Within r²SCAN+D3(BJ)-ATM, TlGaCl3F3 (space group P1) (remark: doubtful) is found to have a hole eff. mass (directional harmonic avg.) of 1.867 m₀.

rubidium carbodiimide (space group C2/m) was studied in GGA-PBEsol (remark: doubtful), where its hole eff. mass (directional harmonic avg.) equals 2.392 m₀.

Within GGA-PBEsol, the indium gallium sulfide In3GaS4 (space group Pm) is found to have a hole eff. mass (directional harmonic avg.) of 0.406 m₀, an arithmetic mean of the Voigt and Reuss shear moduli of 22.16 GPa, an isotropic Young's modulus in the Voigt–Reuss–Hill (VRH) scheme of 54.58 GPa, a highest Gamma-point phonon wavenumber of the calculated cell of 338.0 cm-1, a ΔE_mix vs. Pnnm InS and Pnnm GaS of 9.318 meV/atom and a VRH Poisson's ratio of 0.232.

Within r²SCAN, AgCu2VSe4 (space group P-42m) is found to have a hole eff. mass (directional harmonic avg.) of 0.644 m₀.

Within r²SCAN, YTeI (space group P4/nmm) is found to have a hole eff. mass (directional harmonic avg.) of 0.396 m₀.

Within OFR2, Cs5AuO2Se (space group P4/mmm) (remark: doubtful) is found to have a hole eff. mass (directional harmonic avg.) of 1.719 m₀.

the barium beryllium phosphide BaBe2P2 (space group I4/mmm) was studied in r²SCAN, where its hole eff. mass (directional harmonic avg.) equals 0.224 m₀.

Within GGA-PBEsol, Ba3HfTi2O9 (space group P-3m1) (remark: doubtful) is found to have a hole eff. mass (directional harmonic avg.) of 1.170 m₀.

YSc5WO12 (space group P1) was studied in r²SCAN+rVV10 (remark: doubtful), where its hole eff. mass (directional harmonic avg.) equals 1.329 m₀.

Within DFT-LDA, the sodium yttrium indium iodide Na2YInI6 (space group R3) is found to have a hole eff. mass (directional harmonic avg.) of 4.401 m₀.

Within GGA-PBEsol, Zn7S3Te4 (space group Imm2) is found to have a hole eff. mass (directional harmonic avg.) of 0.316 m₀, an arithmetic mean of the Voigt and Reuss shear moduli of 27.53 GPa, an isotropic Young's modulus in the Voigt–Reuss–Hill (VRH) scheme of 71.36 GPa, a VRH Poisson's ratio of 0.296 and a longitudinal wave velocity of the polycrystalline aggregate of 4.242 km s⁻¹.

Within optB88-vdW, the lanthanum indium sulfide LaInS2 (space group R-3m) is found to have a hole eff. mass (directional harmonic avg.) of 0.344 m₀, an arithmetic mean of the Voigt and Reuss shear moduli of 21.06 GPa, an isotropic Young's modulus in the Voigt–Reuss–Hill (VRH) scheme of 54.13 GPa, a C11 of 75.26 GPa and a C12 of 25.16 GPa.